Simulation summary

With r²SCAN, we obtain for Zr6SnBi (space group Pm-3) a calculated band gap with spin-orbit coupling of 0.00 eV.
With r²SCAN, we obtain for FePt₃ (space group P6₃/mmc) a mean Bader charge (Fe) of 1.04 e and a mean Bader charge (Pt) of -0.35 e.